bare Ge(100), with buckled dimers (p(2×2)), surface Ge atom (bonded to 3 Ge, and to Cl of the adsorbate; 0.5 Å below the adsorbate-free surface's top heavy atom) beside reacted Si2Cl6 (split into Cl5Si2 (on Ge) and Cl (on Ge)), coverage 0.78 per nm²
functional: r²SCAN+rVV10
remark: other products may be lower
shortest bond length Ge-Ge: 2.46 Å
longest bond length Ge-Ge: 2.52 Å
bond length Ge-Cl (to the adsorbate): 2.20 Å